Calculated properties

Crystal; Space group; Case; Theory; Remark; Electron effective mass [m_e]
WSSe; #160; nanosheet, 2 layers; PBE+D3(BJ); doubtful; 0.64
In2Ga2AlP5; #44; -; LDA; -; 0.12